Relaxed structures from a DFT study of an O vacancy near the interface of amorphous Y2O3 on amorphous SiO2

They can include metastable forms and reference structures, such as a clean host or a free molecule. Learned potentials proposed many of the starting structures, and made any amorphous part.

A periodic cell (O129Si35Y40, charge +1, net moment 1 μB), relaxed in r2SCAN:
204
Lattice="11 0 0 0 11 0 0 0 24.2653" pbc="T T T"
Si 1.23 5.901 0.168
Y 9.081 6.72 0.445
Y 7.304 9.656 0.443
O 10.775 5.266 0.515
Si 4.286 0.887 0.599
O 10.424 2.286 0.568
O 1.242 7.436 0.727
O 6.959 7.553 0.676
O 5.709 0.281 0.985
O 8.723 0.277 1.026
O 2.384 5.19 1.071
O 5.539 4.591 1.239
Y 5.12 6.694 1.177
O 9.136 8.615 1.466
O 7.97 3.108 1.718
O 3.322 1.54 1.764
O 3.791 8.366 1.76
O 0.813 0.038 1.899
Y 3.765 3.724 2.072
Y 10.115 3.988 2.288
O 8.677 5.889 2.404
Y 7.107 1.095 2.611
O 6.797 9.676 2.612
Y 2.068 7.023 2.836
Y 10.132 10.008 2.794
O 5.572 2.697 3.114
Y 7.616 7.779 3.141
Y 6.959 4.455 3.218
O 5.884 6.463 3.317
Y 1.871 1.048 3.465
O 0.472 2.81 3.576
O 3.327 5.157 3.68
O 0.645 8.522 3.736
Y 4.759 9.412 3.707
O 0.496 5.657 3.782
O 8.843 0.568 3.928
O 5.991 0.36 4.464
O 8.848 3.929 4.459
O 9.005 8.809 4.486
O 3.225 10.689 4.518
O 3.332 7.878 4.557
O 2.955 2.5 4.896
Y 10.31 7.094 4.907
Y 1.699 4.31 5.049
Y 9.962 2.056 5.115
Y 5.095 2.202 5.19
Y 4.61 6.167 5.209
O 0.59 0.315 5.293
O 6.292 8.409 5.293
O 6.013 4.3 5.396
Y 1.835 9.28 5.43
Y 7.582 10.349 5.384
O 8.206 2.082 6.542
Y 7.916 4.431 6.545
O 8.821 6.499 6.476
O 0.505 2.972 6.56
O 3 5.391 6.584
O 0.603 7.617 6.599
Y 2.135 1.353 6.731
O 4.336 1.453 7.183
Y 6.94 7.879 7.38
O 2.142 10.264 7.513
O 6.677 10.477 7.464
O 6.614 5.799 7.993
Y 2.232 6.883 7.999
Y 7.677 1.198 8.425
Y 9.987 6.696 8.386
O 8.899 8.8 8.37
Y 0.048 10.007 8.38
Y 4.499 10.329 8.411
O 9.104 4.471 8.558
Y 10.954 3.193 8.663
Y 4.296 2.885 8.823
O 0.863 5.285 8.777
O 9.914 1.102 8.946
O 2.128 2.13 8.923
O 0.554 8.112 9.178
O 6.517 2.899 9.332
O 5.881 8.637 9.37
O 4.653 1.046 9.896
Y 7.249 4.917 9.859
O 8.617 6.833 10.335
O 2.757 6.954 10.253
Y 7.782 9.053 10.34
O 3.291 9.706 10.297
O 0.728 10.62 10.365
O 7.741 0.213 10.496
O 3.631 4.084 10.646
Y 2.585 0.768 10.84
Y 1.659 5.162 10.784
O 0.197 3.359 10.966
Y 9.899 0.716 11.147
O 5.519 5.936 11.067
Y 4.575 8.012 11.085
Y 1.328 8.584 11.12
Y 6.168 1.557 11.531
O 10.992 6.492 11.492
O 9.772 9.423 11.582
Si 9.407 6.375 11.694
Si 4.681 4.72 11.752
O 8.767 4.877 11.883
O 8.312 2.287 12.065
O 5.716 3.584 12.164
O 6.412 9.044 12.338
O 0.863 1.398 12.436
Si 0.502 2.949 12.525
O 4.121 0.951 12.556
O 3.071 8.388 12.774
Si 8.73 3.579 12.916
O 3.689 5.427 12.919
O 8.932 7.332 12.937
O 1.664 4.01 12.998
Si 9.552 8.836 13.072
O 10.232 3.301 13.459
O 0.041 8.697 13.712
Si 6.884 9.714 13.743
O 6.237 0.256 13.809
O 8.529 9.862 13.789
Si 2.398 5.188 13.88
Si 4.577 0.483 14.013
O 1.341 6.428 13.995
O 7.836 4.023 14.161
Si 3.461 8.602 14.318
O 4.093 10.055 14.533
Si 0.849 7.768 14.799
O 4.47 7.462 14.9
O 6.584 8.893 15.104
O 4.124 1.527 15.156
O 6.833 6.282 15.169
O 2.144 8.574 15.263
O 2.701 4.783 15.395
Si 7.352 4.793 15.484
Si 5.915 7.518 15.646
O 0.089 4.262 15.98
O 6.115 3.958 16.081
O 10.939 7.555 16.101
O 1.96 2.573 16.421
Si 1.643 4.142 16.451
O 8.589 4.84 16.541
Si 3.34 1.759 16.557
O 9.367 2.327 16.847
Si 9.827 3.874 16.933
O 2.856 0.412 17.292
O 6.859 1.701 17.307
O 5.786 7.488 17.277
Si 5.899 3.029 17.373
O 4.342 2.652 17.451
Si 10.575 7.915 17.64
O 9.07 8.492 17.651
Si 8.38 1.582 17.899
O 1.747 4.903 17.881
O 4.161 9.349 17.976
O 8.938 0.09 18.117
O 6.784 9.729 18.091
Si 5.573 8.693 18.355
O 0.516 8.982 18.419
O 10.338 4.069 18.469
O 10.694 6.569 18.484
Si 8.331 9.652 18.496
Si 3.434 10.653 18.582
O 6.322 3.862 18.699
Si 0.441 5.19 18.832
O 4.476 0.668 19.286
O 8.356 2.324 19.344
O 2.378 10.173 19.704
Si 7.15 3.222 19.941
Si 1.084 9.236 19.924
O 5.594 8.448 19.965
O 8.466 9.301 20.084
O 0.888 5.241 20.369
Si 4.979 1.148 20.74
O 1.364 7.839 20.717
O 6.137 2.272 20.76
O 0.03 10.076 20.835
O 7.715 4.388 20.883
O 3.293 6.081 21.047
Si 1.709 6.331 21.242
O 8.384 6.92 21.317
Si 5.442 9.212 21.42
O 5.617 10.83 21.393
O 3.739 1.809 21.536
Si 8.283 8.523 21.468
O 5.881 6.135 21.664
Si 7.429 5.684 21.8
Si 4.383 5.829 22.218
O 4.157 8.82 22.206
O 6.886 8.889 22.234
Si 10.678 10.048 22.42
O 4.425 4.211 22.523
O 9.41 8.977 22.585
Si 3.653 2.806 22.814
O 1.331 6.103 22.794
O 10.201 0.484 23.038
O 8.037 1.912 23.35
O 7.797 5.305 23.325
O 0.988 9.774 23.273
O 2.233 2.774 23.486
O 4.027 6.627 23.555
Y 2.844 8.73 23.938
O 4.744 2.221 23.953
Y 6.816 3.453 24.109
O 3.298 10.915 24.079
Si 9.273 1.362 24.178
Y 1.216 0.954 24.261

A periodic cell (O129Si35Y40, charge +2), relaxed in r2SCAN:
204
Lattice="11 0 0 0 11 0 0 0 24.2653" pbc="T T T"
Si 1.242 5.902 0.164
Y 9.107 6.71 0.38
Y 7.298 9.656 0.415
O 10.792 5.251 0.501
Si 4.283 0.871 0.616
O 10.414 2.274 0.567
O 1.235 7.432 0.74
O 6.962 7.556 0.666
O 5.701 0.247 0.997
O 8.727 0.255 1.045
O 2.397 5.203 1.078
O 5.557 4.588 1.236
Y 5.12 6.687 1.158
O 9.141 8.598 1.442
O 7.977 3.08 1.722
O 3.328 1.529 1.787
O 3.782 8.336 1.795
O 0.79 0.045 1.914
Y 3.776 3.716 2.038
Y 10.121 3.971 2.259
O 8.69 5.857 2.338
Y 7.101 1.077 2.611
O 6.802 9.661 2.641
Y 2.064 7.01 2.841
Y 10.109 10.001 2.777
Y 7.651 7.75 3.049
O 5.577 2.687 3.109
Y 6.978 4.44 3.199
O 5.912 6.47 3.306
Y 1.871 1.057 3.457
O 0.485 2.818 3.586
O 3.353 5.14 3.678
O 0.604 8.506 3.725
Y 4.741 9.387 3.711
O 0.52 5.654 3.814
O 8.839 0.557 3.956
O 5.969 0.346 4.471
O 8.865 3.963 4.467
O 8.946 8.759 4.5
O 3.196 10.668 4.482
O 3.318 7.866 4.645
O 2.956 2.484 4.933
Y 10.298 7.069 4.918
Y 9.97 2.071 5.121
Y 1.724 4.311 5.066
Y 5.102 2.206 5.184
Y 4.661 6.142 5.168
O 0.587 0.306 5.364
O 6.03 4.289 5.38
O 6.142 8.376 5.439
Y 1.785 9.286 5.398
Y 7.558 10.331 5.375
O 8.241 2.134 6.548
O 8.833 6.508 6.526
O 0.534 2.978 6.566
Y 7.918 4.43 6.55
O 3.074 5.452 6.612
O 0.593 7.623 6.602
Y 2.155 1.323 6.735
O 4.355 1.461 7.19
Y 7.064 7.853 7.362
O 2.293 10.148 7.49
O 6.729 10.525 7.475
O 6.579 5.817 7.965
Y 2.185 6.877 8.012
Y 7.711 1.245 8.423
Y 9.998 6.691 8.437
O 8.95 8.826 8.376
Y 0.065 10 8.369
Y 4.551 10.433 8.443
O 9.111 4.487 8.578
Y 10.964 3.193 8.665
Y 4.299 2.924 8.811
O 0.884 5.305 8.767
O 2.134 2.098 8.909
O 9.937 1.113 8.952
O 0.568 8.123 9.179
O 6.511 2.939 9.267
O 5.829 8.614 9.265
O 4.667 1.089 9.904
Y 7.223 4.932 9.856
O 2.765 6.981 10.222
O 8.568 6.86 10.323
Y 7.75 9.084 10.305
O 3.315 9.746 10.302
O 0.736 10.62 10.357
O 7.724 0.231 10.482
O 3.618 4.105 10.631
Y 2.583 0.793 10.85
Y 1.661 5.194 10.813
O 0.226 3.397 10.953
O 5.499 5.967 11.045
Y 4.57 8.041 11.082
Y 1.323 8.606 11.132
Y 9.896 0.709 11.152
O 10.954 6.512 11.438
O 9.743 9.42 11.547
Y 6.172 1.567 11.555
Si 4.673 4.744 11.733
Si 9.371 6.391 11.677
O 8.743 4.889 11.857
O 8.317 2.296 12.052
O 5.733 3.617 12.106
O 6.407 9.068 12.297
O 0.835 1.413 12.417
Si 0.497 2.97 12.516
O 4.115 0.986 12.557
O 3.062 8.391 12.756
Si 8.72 3.597 12.903
O 3.679 5.437 12.904
O 8.914 7.338 12.929
O 1.671 4.012 13
Si 9.537 8.841 13.047
O 10.227 3.34 13.438
O 0.036 8.701 13.668
Si 6.877 9.723 13.718
O 6.229 0.265 13.785
O 8.521 9.877 13.759
Si 2.395 5.199 13.882
Si 4.57 0.496 14.011
O 1.33 6.438 13.96
O 7.819 4.034 14.141
Si 3.45 8.608 14.304
O 4.085 10.061 14.505
Si 0.834 7.777 14.775
O 4.459 7.469 14.883
O 6.575 8.893 15.069
O 4.131 1.531 15.16
O 6.818 6.284 15.157
O 2.128 8.585 15.238
O 2.689 4.815 15.401
Si 7.343 4.797 15.475
Si 5.905 7.523 15.632
O 0.083 4.269 15.981
O 6.111 3.954 16.071
O 10.924 7.572 16.075
O 1.962 2.582 16.393
Si 1.637 4.148 16.452
O 8.583 4.846 16.525
Si 3.337 1.768 16.556
O 9.357 2.334 16.844
Si 9.817 3.88 16.93
O 2.847 0.424 17.29
O 6.851 1.698 17.301
O 5.774 7.504 17.261
Si 5.896 3.03 17.367
O 4.337 2.662 17.451
Si 10.571 7.919 17.624
O 9.063 8.49 17.642
Si 8.374 1.578 17.893
O 1.742 4.888 17.891
O 4.156 9.364 17.974
O 8.937 0.087 18.105
O 6.78 9.732 18.09
Si 5.565 8.701 18.349
O 0.51 8.985 18.409
O 10.319 4.077 18.47
O 10.701 6.571 18.459
Si 8.329 9.652 18.488
Si 3.424 10.666 18.581
O 6.326 3.862 18.691
Si 0.432 5.189 18.831
O 4.458 0.685 19.291
O 8.344 2.307 19.347
O 2.369 10.181 19.701
Si 7.144 3.216 19.935
Si 1.08 9.236 19.913
O 5.584 8.449 19.961
O 8.466 9.296 20.077
O 0.869 5.25 20.371
Si 4.971 1.153 20.743
O 1.375 7.842 20.707
O 6.12 2.287 20.766
O 0.024 10.066 20.835
O 7.718 4.379 20.879
O 3.29 6.061 21.044
Si 1.708 6.333 21.232
O 8.382 6.915 21.321
Si 5.439 9.216 21.413
O 5.618 10.833 21.385
Si 8.278 8.52 21.459
O 3.734 1.796 21.564
O 5.878 6.123 21.663
Si 7.428 5.675 21.789
Si 4.381 5.817 22.213
O 4.161 8.829 22.217
O 6.883 8.89 22.23
Si 10.674 10.035 22.417
O 4.427 4.203 22.547
O 9.404 8.966 22.587
Si 3.655 2.798 22.835
O 1.337 6.124 22.794
O 10.195 0.469 23.046
O 7.8 5.295 23.317
O 0.982 9.764 23.276
O 8.012 1.864 23.37
O 2.242 2.771 23.529
O 4.025 6.626 23.548
Y 2.835 8.721 23.929
O 4.745 2.212 23.982
Y 6.822 3.443 24.095
O 3.286 10.903 24.103
Si 9.265 1.339 24.186
Y 1.208 0.943 24.257

A periodic cell (O129Si35Y40, charge -1, net moment 1 μB), relaxed in r2SCAN:
204
Lattice="11 0 0 0 11 0 0 0 24.2653" pbc="T T T"
Si 1.248 5.869 0.176
Y 9.077 6.671 0.427
Y 7.326 9.628 0.446
O 10.445 2.274 0.543
O 10.79 5.246 0.511
Si 4.315 0.885 0.558
O 6.974 7.521 0.596
O 1.279 7.413 0.709
O 5.741 0.309 0.984
O 8.753 0.255 0.978
O 2.41 5.142 1.04
O 5.519 4.546 1.231
Y 5.153 6.669 1.175
O 9.169 8.572 1.434
O 3.317 1.576 1.668
O 7.957 3.052 1.68
O 3.839 8.358 1.689
O 0.863 0.046 1.867
Y 3.768 3.722 2.155
Y 10.088 3.948 2.311
O 8.63 5.822 2.336
Y 7.169 1.056 2.642
O 6.83 9.621 2.557
Y 2.116 7.07 2.826
Y 10.205 9.976 2.759
O 5.582 2.645 3.12
Y 6.945 4.414 3.219
Y 7.665 7.728 3.151
O 5.899 6.445 3.301
Y 1.917 1.071 3.453
O 0.478 2.812 3.572
O 3.303 5.208 3.669
O 0.781 8.615 3.726
Y 4.887 9.425 3.743
O 0.498 5.722 3.756
O 8.929 0.501 3.894
O 8.816 3.79 4.345
O 9.088 8.76 4.409
O 6.154 0.33 4.502
O 3.41 7.92 4.465
O 3.39 10.78 4.47
O 3.001 2.566 4.835
Y 1.654 4.325 5.005
Y 10.472 7.207 4.972
O 0.752 0.379 5.222
Y 9.949 1.981 5.164
Y 5.146 2.132 5.204
Y 4.573 6.192 5.231
O 6.415 8.37 5.262
O 5.994 4.313 5.388
Y 2.01 9.373 5.449
Y 7.753 10.256 5.461
O 9.153 6.26 6.401
Y 7.924 4.456 6.532
O 2.86 5.464 6.527
O 8.127 2.23 6.557
O 0.466 3.006 6.554
O 0.675 7.929 6.632
Y 2.125 1.465 6.733
O 4.308 1.53 7.192
O 6.542 10.469 7.449
Y 6.575 7.988 7.49
O 2.117 10.427 7.547
O 6.723 5.854 8.017
Y 2.191 6.963 7.989
Y 10.99 10.026 8.251
Y 7.714 1.137 8.35
Y 9.85 6.691 8.424
O 8.679 8.68 8.393
Y 4.393 10.358 8.402
O 9.057 4.464 8.646
Y 10.917 3.229 8.668
O 0.8 5.326 8.793
O 2.102 2.233 8.943
Y 4.284 2.915 8.852
O 9.89 1.199 8.995
O 0.422 8.141 9.188
O 6.504 2.862 9.391
O 5.812 8.755 9.499
O 4.568 1.087 9.92
Y 7.247 4.898 9.892
O 2.676 7 10.283
O 3.194 9.74 10.342
O 0.661 10.667 10.32
O 8.571 6.825 10.436
Y 7.758 9.035 10.38
O 7.731 0.21 10.49
O 3.602 4.136 10.669
Y 2.519 0.802 10.829
Y 1.609 5.191 10.762
O 0.158 3.371 10.998
Y 9.87 0.735 11.126
O 5.49 5.982 11.079
Y 4.49 8.05 11.096
Y 1.241 8.64 11.081
Y 6.151 1.584 11.46
O 10.965 6.496 11.566
O 9.769 9.425 11.643
Si 4.668 4.756 11.759
Si 9.383 6.377 11.773
O 8.747 4.878 11.968
O 8.287 2.279 12.1
O 5.711 3.619 12.158
O 6.378 9.051 12.403
O 0.867 1.41 12.465
Si 0.487 2.955 12.542
O 4.118 0.956 12.559
O 3.017 8.412 12.817
Si 8.719 3.556 12.955
O 1.646 4.024 13.017
O 3.697 5.44 12.962
O 8.924 7.339 13.024
Si 9.535 8.85 13.13
O 10.222 3.279 13.5
O 0.011 8.723 13.804
Si 6.865 9.732 13.785
O 8.509 9.878 13.843
O 6.221 0.27 13.876
Si 2.39 5.196 13.884
Si 4.563 0.498 14.016
O 1.337 6.434 14.028
O 7.826 3.972 14.217
Si 3.437 8.626 14.343
O 4.066 10.08 14.57
Si 0.848 7.769 14.831
O 4.455 7.481 14.918
O 4.083 1.552 15.155
O 6.819 6.275 15.16
O 6.578 8.9 15.152
O 2.137 8.576 15.318
O 2.689 4.776 15.405
Si 7.33 4.789 15.498
Si 5.905 7.515 15.644
O 0.069 4.273 15.983
O 6.077 3.978 16.102
O 10.963 7.488 16.142
O 1.935 2.586 16.474
Si 1.623 4.158 16.456
Si 3.316 1.764 16.561
O 8.559 4.837 16.572
O 9.364 2.324 16.829
Si 9.81 3.875 16.932
O 2.843 0.408 17.291
O 6.852 1.703 17.287
O 5.793 7.455 17.281
Si 5.881 3.024 17.375
O 4.328 2.639 17.466
O 9.079 8.494 17.624
Si 10.574 7.892 17.655
Si 8.374 1.575 17.874
O 1.718 4.941 17.877
O 4.167 9.329 17.93
O 8.928 0.083 18.095
O 6.785 9.714 18.072
Si 5.575 8.675 18.334
O 0.529 8.958 18.418
O 10.331 4.058 18.468
O 10.64 6.565 18.539
Si 8.331 9.64 18.477
Si 3.449 10.629 18.555
O 6.312 3.845 18.703
Si 0.418 5.191 18.846
O 4.521 0.622 19.246
O 8.364 2.315 19.317
O 2.406 10.141 19.686
Si 7.161 3.207 19.931
O 5.591 8.438 19.939
Si 1.105 9.214 19.92
O 8.476 9.273 20.058
O 0.886 5.221 20.374
Si 4.995 1.123 20.706
O 6.167 2.233 20.739
O 1.372 7.814 20.705
O 7.74 4.383 20.844
O 0.056 10.068 20.817
O 3.3 6.064 21.025
Si 1.72 6.308 21.246
O 8.399 6.901 21.324
O 3.74 1.809 21.442
Si 5.444 9.19 21.402
O 5.614 10.809 21.381
Si 8.296 8.507 21.456
O 5.892 6.117 21.613
Si 7.434 5.66 21.787
Si 4.4 5.809 22.192
O 4.149 8.788 22.16
O 6.891 8.873 22.2
Si 10.704 10.042 22.409
O 4.441 4.189 22.462
O 9.426 8.98 22.552
Si 3.664 2.785 22.746
O 1.344 6.079 22.79
O 10.236 0.484 23.003
O 8.078 1.913 23.295
O 7.783 5.25 23.301
O 1.01 9.753 23.256
O 2.23 2.753 23.378
O 4.061 6.602 23.53
O 4.77 2.17 23.843
Y 2.876 8.706 23.938
O 3.341 10.891 24.042
Si 9.295 1.355 24.148
Y 6.811 3.396 24.121
Y 1.253 0.956 24.251

A periodic cell (O129Si35Y40), relaxed in r2SCAN:
204
Lattice="11 0 0 0 11 0 0 0 24.2653" pbc="T T T"
Si 1.237 5.891 0.164
Y 9.076 6.696 0.433
O 10.421 2.285 0.54
O 10.782 5.259 0.506
Y 7.316 9.638 0.456
Si 4.29 0.876 0.594
O 6.97 7.535 0.633
O 1.258 7.432 0.706
O 5.704 0.27 1.018
O 8.736 0.266 1.001
O 2.398 5.178 1.045
O 5.525 4.569 1.23
Y 5.142 6.683 1.175
O 9.16 8.584 1.463
O 3.303 1.551 1.724
O 7.951 3.075 1.688
O 3.826 8.374 1.702
O 0.824 0.054 1.882
Y 3.754 3.722 2.092
Y 10.085 3.966 2.277
O 8.64 5.838 2.354
Y 7.142 1.083 2.624
O 6.841 9.643 2.594
Y 2.094 7.052 2.817
Y 10.173 9.984 2.783
O 5.562 2.669 3.111
Y 6.936 4.431 3.216
Y 7.656 7.744 3.169
O 5.894 6.456 3.313
Y 1.887 1.044 3.466
O 0.474 2.813 3.551
O 3.31 5.17 3.662
O 0.751 8.597 3.736
Y 4.827 9.419 3.685
O 0.497 5.709 3.762
O 8.887 0.523 3.918
O 8.807 3.816 4.376
O 6.066 0.348 4.471
O 3.387 7.894 4.462
O 9.064 8.793 4.469
O 3.32 10.74 4.482
O 2.956 2.524 4.874
Y 1.666 4.32 5.011
Y 10.437 7.184 4.957
Y 9.97 2.033 5.1
Y 5.093 2.164 5.188
Y 4.571 6.182 5.221
O 6.375 8.417 5.246
O 0.649 0.338 5.29
O 6.005 4.29 5.412
Y 7.636 10.31 5.415
Y 1.985 9.318 5.462
O 9.107 6.261 6.398
O 8.231 2.062 6.546
O 0.473 2.996 6.547
Y 7.947 4.414 6.535
O 2.888 5.432 6.536
Y 2.114 1.42 6.746
O 0.648 7.85 6.653
O 4.314 1.494 7.193
Y 6.591 7.974 7.454
O 6.621 10.479 7.456
O 2.147 10.367 7.551
O 6.753 5.87 8
Y 2.231 6.93 8.005
Y 0.044 9.964 8.335
Y 7.649 1.192 8.419
Y 9.906 6.691 8.389
O 8.862 8.811 8.363
Y 4.397 10.339 8.408
O 9.068 4.428 8.612
Y 10.926 3.202 8.655
Y 4.277 2.901 8.847
O 0.811 5.3 8.781
O 9.893 1.101 8.926
O 2.103 2.185 8.942
O 0.503 8.1 9.222
O 6.497 2.906 9.333
O 5.861 8.729 9.467
O 4.609 1.08 9.928
Y 7.257 4.917 9.875
O 2.719 6.97 10.296
Y 7.803 9.061 10.34
O 3.24 9.725 10.334
O 0.7 10.634 10.349
O 8.609 6.842 10.381
O 7.734 0.229 10.498
O 3.604 4.117 10.656
Y 1.615 5.173 10.764
Y 2.55 0.786 10.851
O 0.157 3.343 10.977
Y 9.893 0.733 11.114
O 5.504 5.957 11.069
Y 4.543 8.035 11.098
Y 1.295 8.604 11.133
Y 6.147 1.56 11.526
O 10.982 6.49 11.555
O 9.767 9.445 11.624
Si 9.396 6.387 11.738
Si 4.667 4.74 11.751
O 8.748 4.891 11.926
O 8.294 2.294 12.071
O 5.701 3.596 12.153
O 6.411 9.056 12.373
O 0.861 1.403 12.458
Si 0.484 2.95 12.533
O 4.111 0.942 12.577
O 3.056 8.408 12.81
Si 8.717 3.574 12.93
O 3.696 5.43 12.945
O 1.645 4.022 12.994
O 8.924 7.348 12.981
Si 9.543 8.854 13.109
O 10.218 3.295 13.478
O 0.033 8.709 13.753
Si 6.881 9.725 13.771
O 8.525 9.874 13.84
O 6.228 0.264 13.852
Si 2.392 5.188 13.877
Si 4.568 0.486 14.034
O 1.343 6.431 14.019
O 7.82 3.995 14.184
Si 3.451 8.614 14.348
O 4.082 10.066 14.582
Si 0.848 7.768 14.818
O 4.462 7.468 14.924
O 6.58 8.896 15.134
O 4.106 1.544 15.167
O 6.828 6.278 15.166
O 2.138 8.574 15.301
O 2.693 4.763 15.391
Si 7.338 4.789 15.489
Si 5.913 7.515 15.651
O 0.078 4.261 15.976
O 6.093 3.968 16.093
O 10.94 7.524 16.118
O 1.945 2.575 16.462
Si 1.631 4.146 16.451
Si 3.329 1.763 16.57
O 8.574 4.833 16.551
O 9.364 2.321 16.834
Si 9.818 3.869 16.928
O 2.854 0.408 17.296
O 6.854 1.701 17.296
O 5.795 7.469 17.285
Si 5.89 3.027 17.375
O 4.335 2.649 17.47
Si 10.571 7.901 17.648
O 9.07 8.49 17.645
Si 8.376 1.574 17.883
O 1.731 4.928 17.871
O 4.165 9.335 17.962
O 8.934 0.083 18.102
O 6.783 9.724 18.084
Si 5.576 8.682 18.349
O 0.524 8.965 18.416
O 10.336 4.059 18.463
O 10.662 6.564 18.51
Si 8.329 9.646 18.49
Si 3.443 10.639 18.574
O 6.325 3.854 18.7
Si 0.429 5.188 18.834
O 4.496 0.645 19.273
O 8.361 2.312 19.329
O 2.39 10.157 19.697
Si 7.161 3.212 19.935
Si 1.096 9.219 19.92
O 5.601 8.438 19.954
O 8.468 9.293 20.076
O 0.889 5.226 20.366
Si 4.993 1.134 20.728
O 6.152 2.258 20.749
O 1.381 7.819 20.703
O 0.041 10.059 20.825
O 7.741 4.383 20.858
O 3.301 6.052 21.035
Si 1.72 6.312 21.238
O 8.394 6.91 21.314
Si 5.448 9.2 21.41
O 5.631 10.818 21.384
O 3.747 1.8 21.505
Si 8.289 8.514 21.464
O 5.891 6.114 21.628
Si 7.438 5.669 21.787
Si 4.399 5.809 22.204
O 4.15 8.812 22.172
O 6.887 8.873 22.221
Si 10.689 10.042 22.413
O 4.448 4.191 22.506
O 9.417 8.974 22.572
Si 3.667 2.789 22.793
O 1.338 6.092 22.785
O 10.211 0.483 23.012
O 8.041 1.901 23.318
O 7.794 5.277 23.307
O 0.997 9.769 23.264
O 2.239 2.767 23.445
O 4.056 6.617 23.535
O 4.759 2.187 23.919
Y 2.862 8.719 23.926
Y 6.809 3.429 24.107
O 3.312 10.905 24.06
Si 9.274 1.355 24.154
Y 1.227 0.957 24.255
